DFT results

DFT (r2SCAN) predicts that WMnAl (I4mm, No. 107) has a density of states within about 0.2 eV of the Fermi level of 0.424 states/eV per atom and a mean Fermi velocity of 3.534 10⁵ m/s.
hybrid DFT (HSE06) gives wurtzite-derived beryllium silicon nitride (ε_biax = +0.8% in the (001) plane) a theoretical band gap of 6.5 eV.
DFT (r2SCAN) gives W₂Ge₃ (I4/mmm, No. 139) a lattice constant a of 3.253 Å, a lattice constant c of 14.30 Å, a density of 12.85 g/cm³ and a mean distance to the nearest neighbour of 2.679 Å.
DFT (PBEsol) predicts that Zr₂CN (P3m1, No. 156) (constrained to the Ti₂CN lattice) has a density of states within about 0.4 eV of the Fermi level of 0.209 states/eV per atom.